Within RPBE, Mo migration along the hcp Ru (101̄2)[12̄10] symmetric tilt GB (remark: the same calculation in r2SCAN missed its lab check) is found to have a ΔE_seg (reference: most stable solute site in bulk Ru, negative = segregation favored) of -0.23 eV.